Computed values

SnB12Cl12 (space group R3) by r2SCAN => E_f -0.83 eV atom⁻¹
PrZn2 (space group Imma) by r2SCAN => E_f -0.40 eV atom⁻¹
MgMnO3 (space group R-3) by r²SCAN+U => E_f -2.39 eV atom⁻¹
TiNbC2 (space group R-3m) by r2SCAN => E_f -0.84 eV atom⁻¹